formula	case	method	remark	log10 of the relative uptake rate, Si3N4 vs. SiO2, at 150 °C	log10 of the relative uptake rate, Si3N4 vs. SiO2, at 250 °C	log10 of the relative uptake rate, Si3N4 vs. SiO2, at 350 °C
amorphous Si3N4 film surface (4.3 NH2/nm² and 4.3 NH/nm²) against amorphous SiO2 film surface (4.1 OH/nm²)	initial uptake of dicarbonyl(methylcyclopentadienyl)(nitrosyl)molybdenum with no inhibitor, precursor partial pressure 10 Pa	transition-state theory on r2SCAN+rVV10 (no better than guessing on published processes)	this method missed its lab check on sticking probabilities; first steps on ideal surfaces, not a film's selectivity; one patch of a glass that a learned potential made; the slab has a lower form; this approach missed its lab check on selectivity	2.0	1.5	1.2